1. BaAu2SiSe4 (C2221): HSE06 hybrid DFT theoretical minimum vertical gap between the valence and conduction bands 1.91 eV